First-principles data

Within rev-vdW-DF2, the band of the C-H stretch of CH3 bonded to N (the 2nd highest in wavenumber of 7 such; 2 modes per cell) at the reacting site after the step Ta(NMe2)5 → Ta(NMe2)4* + NMe2* on bare ruthenium (0001) substrate (1.0 nm² cell) (remark: such values missed their lab check in r2SCAN+rVV10; the product may have lower forms) is found to have an intensity-weighted ⟨ν̃_harm⟩ of 3033 cm⁻¹.

Within HSE06, interstitial H next to interstitial O in bixbyite In2O3 [Ia-3] (net spin 1 μB at charge 0 and 0 μB at charge -1) (remark: one charge is never the lowest (negative U)) is found to have a (0/-) acceptor level above the valence band of 1.59 eV and a (0/-) acceptor level below the conduction band of 1.02 eV.

perovskite SrHfO3 with 1 In for Hf and 1 interstitial H in 8 formula units (lowest arrangement found, stress-free, space group P1, pseudocubic axes a ≤ b ≤ c) was studied in PBEsol on r2SCAN+rVV10 geometries (remark: not checked against measurements), where its average hydrogen Born charge along a equals 0.77 e, its site-averaged b-axis Born effective charge of hydrogen equals 0.31 e and its average Born effective charge of H along the c axis equals 0.78 e.

An ordered monolayer of the phosphonic acid C2H7O3P (R-PO(OH)2 → RPO3H* + H*, R = ethyl, H* on a surface anion) on bare GaN(10-10) (4.06 molecules per nm², 2 per cell) was studied in r2SCAN+rVV10 on rev-vdW-DF2 geometries (remark: this kind of calculation missed its lab check; such changes were mostly too negative; protons moved, so the layer isn't quite the equation's product), where its work function change upon coating (vacuum level shift, no band bending) equals 0.53 eV.